Calculated properties

## InGaZnO4 (amorphous, low density, 5.53 g/cm³), O atom (neighbours Zn at 1.87 Å (which has 4 O), In at 2.03 Å (4 O), In at 2.08 Å (5 O)), melt-quench model no. 6, without defects, 1 eV smearing, energy calibration from the experimental ZnO peak position
r2SCAN with half a core hole results
remark: such values missed their lab check; a learned potential made the glass
O K-edge onset energy (σ = 0.25 Mb): 531.44 eV
center of gravity of the O K-edge absorption from 528 to 548 eV: 538.66 eV
1st peak energy in O K-XANES (of 4 peaks): 533.4 eV
hν at the 2nd of 4 O K-edge absorption maxima: 535.5 eV
oxygen K-edge NEXAFS peak position (3rd peak out of 4): 537.6 eV
position of the 4th of 4 absorption peaks at the O K edge: 543.5 eV

## α-Al2O3(0001) (hydroxylated, bridging OH: 15.3 nm⁻²), band of the Al-O stretch of OH bonded to two Al and Ru (2 modes per cell) at the reacting site after the step O-H* + Ru(EtCp)2 → O-Ru(EtCp)* + EtCpH, 1.4 nm² surface cell
PBEsol results
remark: the product may have lower forms
mean bond distance of the stretching bonds: 1.850 Å

## CH3CH2CH3 at Al-terminated ZrAl3(110) (D0₂₃ phase)
rev-vdW-DF2 results
remark: this method missed its lab check
E_ads (negative if bound): -0.29 eV
E_f (vs. CH4(g), H2(g)): 1.04 eV

## initially clean Si(100)-p(2×2) buckled-dimer surface with Cl at a coverage of 10.2 × 10¹⁴ cm⁻², one impact of a neutral 35 eV Ar atom, normal incidence, aimed at a point 0.1 Å from the middle of the widest gap between the top atoms, trajectory passing 0.29 Å from Cl 1.1 Å below the top and 0.60 Å from Si 3.0 Å below the top, slab at 0 K, at peak force on the projectile
RPBE on r2SCAN geometries results
remark: not checked against measurements; one trajectory, not a mean
potential energy change ΔE_pot from the resting slab and far-off projectile: 18.18 eV

## the reaction Al(C2H5)2(Cp)* → Al(C2H5)(Cp)* + C2H5* on Al-terminated NiAl(100)
r2SCAN+rVV10//rev-vdW-DF2 results
remark: the same calculation in rev-vdW-DF2 missed its lab check
apparent activation energy relative to the gas-phase reactant: -2.60 eV

## interphase-boundary diffusion of W along coincidence-matched Rh(111)/Al-terminated α-Al2O3(0001), near-coincidence 3:1 cell, rotated through 30°, Al2O3 layer under -2.2% and -2.2% in-plane strain
PBEsol results
remark: the same calculation in r2SCAN missed its lab check; an idealized interface; the cell's two interfaces act on each other across the thin layer
energy of the segregated solute minus that at its most stable site in bulk Rh: -0.33 eV

## reaction H2* → 2 H* on Si-terminated IrSi(011) (axes b < a < c) precovered with 12.7 H per nm², supercell area of 1.57 nm²
optB88-vdW//rev-vdW-DF2 results
remark: not checked against measurements
energy of reaction with all species adsorbed separately: -0.29 eV

## AlH(CH3)2(ads) → AlH(CH3)(ads) + CH3(ads) on the Al-terminated (110) surface of Al3Ta at a N(CH3)2 precoverage of 3.6 nm⁻², supercell area of 1.4 nm²
optB88-vdW//rev-vdW-DF2 results
remark: this method puts whole depositions too far uphill; an adsorbed state may be short-lived
energy of reaction with all species adsorbed separately: -0.63 eV

## hexagonal La2O3 [P-3m1], Al on La's site next to interstitial H, charge +1, C1 but nearly Cs symmetry, local vibrational mode: the 2nd highest of 7, a bend or wag of H across its bond to O
r2SCAN results
harmonic frequency ω: 804 cm^-1
ω_harm (defect H → D): 584 cm^-1
harmonic vibrational frequency with ¹⁸O substituted for ¹⁶O at an O site 0.97 Å from the defect H atom: 803 cm^-1

## InAlP2 (space group P-4m2) with 12.5% of the In atoms replaced by Mg (1.4×10²¹ cm⁻³), atomically ordered alloy, neutral dopants on a regular lattice, r2SCAN cell of the dopant-free crystal, SOC off
HSE06 on r2SCAN geometries results
remark: this method missed its lab check
optical mass m_opt of the pristine host in the rigid-band approximation (RBA) at equivalent hole doping: 0.667 m₀
unscreened plasma energy of the undoped host in the rigid-band approximation at the same hole concentration: 1.68 eV

## amorphous Ga-Zn oxide (Ga:Zn = 5:1), O atom (neighbours Ga at 1.84 Å (which has 4 O), Ga at 1.89 Å (4 O), Ga at 1.92 Å (4 O); 2.33 Å from the defect) at an O vacancy (charge +2; the missing O was bonded to 3 Ga; nearest metals Ga at 1.9 Å, Ga at 2.2 Å, Ga at 2.3 Å, Ga at 3.0 Å and Ga at 3.5 Å)
r2SCAN results
remark: such values missed their lab check; a learned potential made the glass
¹⁷O quadrupolar coupling constant C_Q: 6.39 MHz
EFG asymmetry parameter η: 0.54

## hexagonal IrAl3 [P63/mmc], isolated 0.64 nm thick (11-20) slab, 3-layer slab
RPBE on rescaled r2SCAN geometries results
remark: not checked against measurements
formation energy per atom relative to the parent bulk crystal at 0 K: 0.364 eV atom⁻¹
effective surface energy γ_eff at 0 K (excess energy per nominal area): 1.19 J/m2

## CH3F* → CH3* + F* on Co(0001)
rev-vdW-DF2 results
remark: not checked against measurements
energy of reaction with all species adsorbed separately: -1.21 eV

## initially bare Ru(10-10), after adsorbing 4.4 H per nm², reaction H(g) → H(surface), 0.92 nm² cell
rev-vdW-DF2//r2SCAN+rVV10 results
remark: r2SCAN+rVV10 missed its lab check; its electronic state is in doubt; r2SCAN+rVV10's magnetism here may be an artefact
average reaction energy from zero to this coverage: -2.99 eV

## amorphous In-Ga-Zn oxide (In:Ga:Zn = 2:3:1), Ga atom (bonded to 4 O; 3.14 Å from the defect) at an O vacancy holding two H (charge 0; as two H on metals; the missing O was bonded to 1 In and 2 Ga; nearest metals Ga at 1.8 Å, In at 2.2 Å, Ga at 2.4 Å, Ga at 3.4 Å and Ga at 3.8 Å)
r2SCAN results
remark: not checked against measurements; a learned potential made the glass; with the core hole its sign may differ
initial-state contribution to the Ga 1s binding energy shift from the average over Ga atoms in the defect-free film: -0.06 eV
change in the atom's initial-state Ga 1s binding energy on introducing the defect: -0.17 eV

## amorphous In-Ga-Zn-O (In:Ga:Zn = 1:2:1), O atom (bonded to 1 In, 1 Ga and 2 Zn; 3.31 Å from the defect) at interstitial H (charge -1; as H on metal; nearest metals Zn at 1.7 Å, Ga at 1.9 Å, Zn at 2.4 Å, Ga at 2.5 Å and In at 3.4 Å)
r2SCAN results
remark: not checked against measurements; a learned potential made the glass; usually not the lowest form at this charge; without the cell's charged background, about 0.2 eV higher per unit of positive charge; with the core hole its sign may differ
initial-state contribution to the O 1s binding energy shift from the average over O atoms in the defect-free film: 0.29 eV
change in the atom's initial-state O 1s binding energy on introducing the defect: -0.15 eV